compound & case & method & d_avg(W–N) [angstrom] & d_avg(W–C) [angstrom] & shortest intermolecular hydrogen–hydrogen contact distance [angstrom] & shortest intermolecular carbon–carbon contact distance [angstrom] & nearest C–H distance between neighboring molecules [angstrom] \\
\hline
solid W(iPr-amd)(C5Me5)(C3H9NSi) (C3H9NSi has SMILES C[Si](C)(C)[N-2]) & molecular crystal, space group P21/c, Z = 8 in the primitive cell & rev-vdW-DF2 & 2.023 & 2.360 & 2.04 & 3.29 & 2.75 \\